DFT results

Ga2Ni3IrCo2 in P-4m2, tetragonal was studied in DFT (LDA), where its net magnetic moment equals 0.5 μB per atom.
Within DFT-PBEsol, PdAg2Cu3Sn6 in P3m1 (-1% uniaxial strain along [0001]) is found to have a density of states within about 0.4 eV of the Fermi level of 0.360 states/eV per atom, an energy relative to the unstrained cell of 0.843 meV/atom and a uniaxial stress, positive in tension of -1.238 GPa.
Within HISS, BiBa3As4 in Immm, orthorhombic (+2.25% axial strain in the [001] direction) (remark: doubtful) is found to have a density of states within about 0.2 eV of the Fermi level of 0.184 states/eV per atom.
Pd2Co3Fe3 in P4mm, tetragonal (pressurized to 3 GPa) was studied in DFT-PBEsol, where its volume equals 12 Å³ per atom.
Bi2S3O10 in C2/c was studied in DFT-PBEsol, where its volume equals 14 Å³ per atom.
WNbCN in P3m1, trigonal (pressurized to 6 GPa) was studied in DFT-r2SCAN, where its lattice constant a equals 3.033 Å, its lattice constant c equals 10.66 Å, its density equals 11.84 g/cm³, its mean distance to the nearest neighbour equals 2.163 Å, its shortest distance from C to its first shell of neighbours equals 2.086 Å and its longest distance from C to its first shell of neighbours equals 2.291 Å.
Within r2SCAN+D3(BJ)-ATM, Zn2PdAgTi8 in I4/mmm, tetragonal (-1% axial strain in the [001] direction) is found to have a volume of 16 Å³ per atom.
Within GLLB-SC, GaScN2 in P3m1, trigonal (pressurized to 1.5 GPa) is found to have a hole mass (harmonic mean over directions) of 2.377 m_e.
Within DFT-PBEsol, Ni4CoPd2 in Imm2, orthorhombic (in the unit cell of Fe2CoNi4) is found to have a net magnetic moment of 0.7 μB per atom.
Within DFT-PBEsol, Sn2Pt4MgSr in R-3m, rhombohedral (+1% axial strain in the [0001] direction) is found to have a density of states within about 0.2 eV of the Fermi level of 0.350 states/eV per atom.
RuKCs2C6N6 in Fm-3m, cubic was studied in DFT-PBEsol, where its volume equals 26 Å³ per atom.
Within PBEsol+DMFT, T′-CuLa2O4 in I4/mmm, tetragonal is found to have a largest lasting moment of a d shell in the paramagnet of 0.166 μB, a largest instantaneous moment of a d shell of 0.741 μB and a mass enhancement of the quasiparticles of 1.536.
BiCoCa2O6 in C2/m, monoclinic was studied in MS-B86bl, where its calculated smallest direct gap equals 0.668 eV.
Within DFT-PBEsol, Sn2Te2Se in Cmc2_1, orthorhombic is found to have a density of 6.535 g/cm³, a mean distance to the nearest neighbour of 2.912 Å, a lattice constant a of 4.144 Å, a lattice constant b of 23.54 Å, a lattice constant c of 5.955 Å and a mean distance from the Sn site to its 6 nearest neighbours of 3.034 Å.
Sn2GeSi5 in Imm2, orthorhombic was studied in rMS-RPBEl (remark: doubtful: it includes the strain energy of another functional's geometry), where its formation energy equals 0.2 eV per atom.
Within DFT-r2SCAN, PdTe in Fm-3m, cubic (biaxially strained by +1.5% in the (001) plane) is found to have a density of states within about 0.2 eV of the Fermi level of 0.592 states/eV per atom, a mean Fermi velocity of 9.789 10⁵ m/s, an energy relative to the unstrained cell of 6.688 meV/atom and a mean in-plane stress, positive in tension of 3.161 GPa.